DFT results

amorphous form of InGaZnO₄, O atom (bonded to 1 Ga and 2 Zn; to 2 Ga and 2 Zn without the defect; 3.06 Å from the defect) at an O vacancy (charge +2; the missing O was bonded to 1 Ga and 3 Zn; nearest metals Zn at 2.1 Å, Zn at 2.6 Å, Zn at 2.7 Å, Ga at 2.9 Å and In at 3.5 Å)
functional: r2SCAN
remark: such values missed their lab check; a learned potential made the glass
oxygen-17 quadrupolar coupling C_Q: 4.61 MHz
asymmetry parameter η of the electric field gradient tensor: 0.71